- α-cristobalite SiO2(101) with 4.9 single silanols per nm², reaction O-H* + VO(OiPr)3 → O-VO(OiPr)2* + iPrOH (first ligand exchange), 1.63 nm² cell: r2SCAN+rVV10 H-O distance at the transition state (a bond that the reaction forms) 1.10 Å, V-O distance at the transition state (a bond that the reaction forms) 2.28 Å, O-H distance at the transition state (a bond that the reaction breaks) 1.33 Å, V-O distance at the transition state (a bond that the reaction breaks) 1.94 Å, lower bound on the transition state's imaginary frequency 395 cm-1
- 4H-SiC (P6$_{3}$mc), $\mathrm{Ta_{i}}$, 4H polytype, charge 0, spin 1/2, about C3v symmetry, nucleus: C with 4 Si at 1.79 to 2.00 Å and 1 Ta at 2.20 Å, 2.2 Å from the atom with the most spin, mean of 3 alike: HSE06 principal ¹³C hyperfine value (smallest in size) -0.13 MHz, principal ¹³C hyperfine value (middle in size) -0.27 MHz, principal ¹³C hyperfine value (largest in size) 12.9 MHz, core-polarization part of the isotropic ¹³C hyperfine coupling -4.62 MHz
- bare Mo(110), Si atom (bonded to 2 H and 2 Cl, and to 3 Mo of the surface) of intact adsorbed SiH2Cl2, coverage 0.89 per nm²: PBEsol ΔSCF on r2SCAN+rVV10 geometries (remark: not checked against measurements; at best metastable, as a reacted form is lower) core-level Si 2p3/2 binding-energy shift (relative to Si bonded to 2 H and 2 Cl in gaseous SiH2Cl2, after adding the adsorbate-free surface's work function) -2.99 eV
- low-density amorphous structure of InGaZnO$_{4}$ at 5.24 grams per cubic centimetre, In atom (bonded to 6 O; to 5 O without the defect; 2.65 Å from the defect) at interstitial H (charge -1; as a hydroxyl; nearest metals Zn at 2.5 Å, In at 2.7 Å, In at 2.9 Å, Zn at 3.0 Å and In at 3.4 Å): r2SCAN (remark: not checked against measurements; a learned potential made the glass; the structure isn't a minimum in HSE06; it may ionize in a larger cell; metals trap two of the electrons, and in HSE06 such forms are almost never as stable as charge +1; without the cell's charged background, about 0.2 eV higher per unit of positive charge; with the core hole its sign may differ) initial-state In 1s binding-energy shift (relative to its element's mean in the defect-free film) -0.59 eV, initial-state In 1s binding-energy shift (relative to the same atom without the defect) -0.56 eV
- cleavage of adsorbed SiHBr$_{2}$ into adsorbed SiBr$_{2}$ and one H adatom on the Si-terminated (021) face of TiSi$_{2}$ in the C49 structure (lattice constants ordered a < c < b): harmonic transition-state theory on optB88-vdW//rev-vdW-DF2 (remark: the same calculation in rev-vdW-DF2 missed its lab check on barriers) log10 of the forward rate constant in s⁻¹ (200 °C) 9.1, log10 of the forward rate constant in s⁻¹ (300 °C) 9.8, log10 of the forward rate constant in s⁻¹ (400 °C) 10.3, log10 of the backward rate constant in s⁻¹ (300 °C, per site at unit coverages) 7.6
- wurtzite AlN (P63mc), interstitial Al, charge +2, spin 1/2, about C3v symmetry, nucleus: N with 4 Al at 1.87 to 1.89 Å, 5.7 Å from the atom with the most spin, mean of 3 alike: HSE06 (remark: this charge is never the stable one; rough, as it's sensitive to the k-mesh) principal ¹⁴N hyperfine value (smallest in size) 3.72 MHz, principal ¹⁴N hyperfine value (middle in size) 3.74 MHz, principal ¹⁴N hyperfine value (largest in size) 4.54 MHz, core-polarization part of the isotropic ¹⁴N hyperfine coupling -0.15 MHz
- Si2N2O (Cmc21), Ni on Si's site, in its lowest form at each charge: DD-r2SCAN (remark: not checked against measurements) relaxation volume (charge -1, Fermi level at the valence band top) 9.1 Å³, relaxation volume (charge -1, Fermi level at the conduction band bottom) -1.0 Å³
- perovskite (SrTiO$_{3}$)_4 containing 3 substitutional Ba at Sr positions, lowest arrangement found, (001) film at +1% biaxial strain, space group Pmm2, pseudocubic axes a ≤ b: r2SCAN+rVV10 (remark: not checked against measurements; for one orientation of the dopants; omits the quantum motion that keeps real SrTiO3 non-polar; includes local shifts around the defects) mean polar displacement of Ti along a 0.126 Å, mean polar displacement of Ti along b 0.126 Å, mean polar displacement of Ti along c 0.000 Å